Simulation summary

Calculations on CaNiO3 (I4/mcm, tetragonal) with r²SCAN yield a theoretical bandgap energy of 0.00 eV.

Calculations on the (001) surface of Hf2Ir (I4/mmm, tetragonal) (20.8 Å thick film) with LDA (remark: doubtful: it includes the strain energy of another functional's geometry) yield a surface energy σ of 2.28 J m⁻².

Calculations on In3GaAs3Sb (Pmm2, orthorhombic) with r²SCAN yield a length of lattice vector a of 4.311 Å, a b lattice parameter of 8.666 Å and a c lattice constant of 6.103 Å.

With vdW-DF2, we obtain for the (110) surface of La2Ti2O7 (C2/m) (5.8 Å film) a VBM depth below vacuum of 6.45 eV.

With PBEsol, we obtain for MgPtAs (F-43m, cubic) a minimum optical phonon frequency ω_min at the Γ point (imaginary modes negative) of 119.2 cm⁻¹.

Calculations on the (11-20) surface of LaY4Se5 (R-3m, rhombohedral) (6.1 Å thick film) with HSE06 yield a work function φ of 2.59 eV.

Calculations on the neutral rhenium vacancy in NiRe2O8 (P-3m1, trigonal) (relative to the pure elements, supercell of 33 atoms) with r2SCAN+rVV10 (remark: doubtful) yield an E_f of 12.76 eV.

Calculations on the (001) surface of Pd5AuAl6 (P2/m, monoclinic) (19.5 Å thick film) with r²SCAN yield a nearest-neighbor distance averaged over all atoms of 2.606 Å, a slab thickness between the outermost nuclei of 17.59 Å and a minimum nearest-neighbour distance of 2.519 Å.

Calculations on CuNbO3 (P21/c, monoclinic) with r²SCAN yield a conduction-band effective mass of 1.25 mₑ.

With LDA, we obtain for Ta3Mo2Fe (P4/mmm, tetragonal) (remark: doubtful: it includes the strain energy of another functional's geometry) an enthalpy of formation of -0.15 eV per atom.

With PBEsol, we obtain for the (010) surface of Ca2VO4 (Pbam, orthorhombic) (13.7 Å thick film) a surface energy σ of 1.31 J m⁻².

With PET-OMat-S (machine-learned potential), we obtain for the neutral scandium vacancy (site 1 of 3) in Sc3As2 (Pnma, orthorhombic) (As-rich limit, 40-atom supercell) an E_f of 0.34 eV.

With DSH, we obtain for the neutral oxygen vacancy (next to 3 Sn and 1 Zn) in SnZnO2 (Pm, monoclinic) (32-atom host supercell) a theoretical maximum bandgap in the neighbourhood of the Fermi energy of 1.147 eV and a theoretical HOMO-LUMO gap of 1.147 eV.

With PBEsol, we obtain for the neutral arsenic vacancy in Ga5AlN5As (P3m1, trigonal) (48-atom host supercell) an average outward breathing displacement of the defect's nearest neighbours of -0.336 Å and a maximum host-atom displacement Δr_max of 0.405 Å.

With r2SCAN+D3(BJ), we obtain for HfTiZr2Se2O10 (Cm, monoclinic) an enthalpy of mixing ΔH_mix from the Pm end members HfZrSeO5 and TiZrSeO5 of -3.310 meV/atom.

Calculations on LaPtSiGe (Amm2, orthorhombic) with PBEsol yield an enthalpy of formation of -1.02 eV per atom.

With PBEsol, we obtain for the (11-20) surface of CoPt2Ni (R-3m, rhombohedral) (6.7 Å thick film) a surface energy σ of 2.41 J m⁻².

Calculations on a neutral Cu vacancy in AuCu4In (F-43m) (24-atom cell) with PBEsol yield an average DOS within approximately ±0.4 eV of the Fermi level of 0.339 states/eV per atom.

With HSE06, we obtain for Sc3Zr3FeBi2 (P-62m, hexagonal) an average DOS within approximately ±0.4 eV of the Fermi level of 0.889 states/eV per atom.

With PBEsol, we obtain for silicon substituting for arsenic (site 3 of 4) in In3Ga3P2As4 (P1, triclinic) (1 in every 8 substituted) a theoretical HOMO-LUMO gap of 0.000 eV.

Calculations on InAl3P3As (Pm, monoclinic) with HSE06 yield a θD^el of 425.1 K.

With r²SCAN, we obtain for neutral titanium on the ruthenium site (next to 8 Ti) in Ti2Ru3IrAl2 (P4/mmm, tetragonal) (32-atom host supercell) an average outward breathing displacement of the defect's nearest neighbours of 0.050 Å and a maximum host-atom displacement Δr_max of 0.051 Å.

With PBEsol, we obtain for silicon substituting for bismuth in FeBi2O6 (P42/mnm, tetragonal) (1 in every 8 substituted) an average DOS within approximately ±0.4 eV of the Fermi level of 0.311 states/eV per atom, a spin polarisation near the Fermi level of -4.92 %, a cell spin magnetic moment of 9.703 Bohr magnetons and a highest spin moment of any atom of 2.725 Bohr magnetons.

Calculations on the (11-20) surface of SrVZnF6 (P312, trigonal) (8.1 Å thick film) with r2SCAN+rVV10 yield a conduction band minimum below the vacuum level of 2.65 eV.